Simulation summary

PBEsol predicts that a neutral Na self-interstitial in trigonal NaSrVF6 (P312) (27-atom cell) has a net spin magnetic moment per cell of 7 μ_B and a largest atomic spin magnetic moment of 1.857 μ_B. PBEsol gives a Pt-for-Ir substitution in rhombohedral Ba4IrO6 (R-3c) (1 in 4) a net spin magnetic moment per cell of 3 μ_B and a largest atomic spin magnetic moment of 0.479 μ_B. LDA gives a Pb-for-Ga substitution in tetragonal GaAl4N5 (I4/m) (1 in 4) (remark: doubtful) a net spin magnetic moment per cell of 0.470 μ_B and a largest atomic spin magnetic moment of 0.118 μ_B. r2SCAN gives a Nb-for-Hf substitution (6-fold site) in monoclinic Ca4Hf4O11 (Pm) (1 in 8) a net spin magnetic moment per cell of 1 μ_B and a largest atomic spin magnetic moment of 0.516 μ_B. HSE12s predicts that a N-for-O substitution in cubic Ba2HfFeO6 (Fm-3m) (1 in 18) has a net spin magnetic moment per cell of 7 μ_B and a largest atomic spin magnetic moment of 2.046 μ_B. BEEF-vdW predicts that Zr substituting for W in ZnWO4 (P2/c) (1 in 8) has a net spin magnetic moment per cell of 1.999 μ_B and a largest atomic spin magnetic moment of 0.268 μ_B. TM predicts that a Mo-for-U substitution in tetragonal LiCaUF8 (I-4) (1 in 4) has a net spin magnetic moment per cell of 4 μ_B and a largest atomic spin magnetic moment of 1.009 μ_B. rVV10 gives a neutral N self-interstitial in monoclinic CaB2N4H16 (C2/m) (69-atom cell) a net spin magnetic moment per cell of 1 μ_B and a largest atomic spin magnetic moment of 0.091 μ_B. r2SCAN predicts that a Ni-for-Zn substitution in orthorhombic CsYZnTe3 (Cmcm) (1 in 6) has a net spin magnetic moment per cell of 2 μ_B and a largest atomic spin magnetic moment of 1.323 μ_B. r2SCAN predicts that an O-for-F substitution (site 1 of 3) in monoclinic CaPdF5 (C2/c) (3.33% O) (remark: doubtful: a missing or small moment may come from starting with too little spin, or none) has a net spin magnetic moment per cell of 1 μ_B and a largest atomic spin magnetic moment of 0.302 μ_B. r2SCAN predicts that a neutral N self-interstitial in orthorhombic Ca3InN3 (Cmcm) (28-atom cell) has a net spin magnetic moment per cell of 1 μ_B. PBEsol predicts that Hf substituting for Cu in MgCu2SiS4 (Pmn21) (1 in 8) has a net spin magnetic moment per cell of 1 μ_B. PBEsol predicts that a Te-for-Nb substitution (6-fold site) in hexagonal perovskite Ba5Nb4O15 (1 in 4) has a net spin magnetic moment per cell of 0.999 μ_B and a largest atomic spin magnetic moment of 0.160 μ_B. LDA gives a Nb-for-Ga substitution in wurtzite GaP (P63mc) (1 in 18) a net spin magnetic moment per cell of 2 μ_B and a largest atomic spin magnetic moment of 1.045 μ_B. PBEsol gives a N-for-O substitution in cubic SrIn2O4 (Fd-3m) (1 in 16) a net spin magnetic moment per cell of 1 μ_B and a largest atomic spin magnetic moment of 0.667 μ_B. r2SCAN+rVV10 gives neutral Zr on the Al site (site 1 of 2) in rhombohedral PbAl2ZrO6 (R3) (70-atom cell) a net spin magnetic moment per cell of 1 μ_B and a largest atomic spin magnetic moment of 0.181 μ_B. r2SCAN predicts that a neutral Ac-on-Na antisite (site 1 of 2) in KNa2AcI6 (R3) (30-atom cell) has a net spin magnetic moment per cell of 2 μ_B and a largest atomic spin magnetic moment of 0.427 μ_B. r2SCAN predicts that B substituting for Zn in wurtzite ZnS (P63mc) (1 in 18) (remark: doubtful) has a net spin magnetic moment per cell of 0.250 μ_B and a largest atomic spin magnetic moment of 0.036 μ_B. PBEsol predicts that a neutral Ni-site vacancy in monoclinic ScNiF5 (C2/c) (28-atom cell) (remark: not the ground state; doubtful: the run may have ended in a false, metastable or unconverged electronic or spin state) has a net spin magnetic moment per cell of 4.002 μ_B and a largest atomic spin magnetic moment of 1.567 μ_B. HSE06 predicts that S substituting for As (site 3 of 5) in In2Ga6As5Sb3 (P3m1) (1 in 15) (remark: doubtful) has a net spin magnetic moment per cell of 0.500 μ_B and a largest atomic spin magnetic moment of 0.051 μ_B. LDA predicts that a La-for-Hf substitution (site 1 of 2) in monoclinic Hf2GeSiO8 (C2) (1 in 4) has a net spin magnetic moment per cell of 0.976 μ_B and a largest atomic spin magnetic moment of 0.121 μ_B. PBEsol gives a neutral Ir-site vacancy in hexagonal WMoIr3Co3 (P-6m2) (24-atom cell) (remark: doubtful) a net spin magnetic moment per cell of 2.964 μ_B. LDA predicts that an Au-for-Mg substitution in hexagonal MgCN2 (P63/mmc) (1 in 18) has a net spin magnetic moment per cell of 0.996 μ_B and a largest atomic spin magnetic moment of 0.361 μ_B. HSE06 gives a neutral S vacancy (site 1 of 3) in a sheet of MnNb2S6 (27-atom cell) (remark: not the ground state) a net spin magnetic moment per cell of 9.003 μ_B and a largest atomic spin magnetic moment of 3.830 μ_B.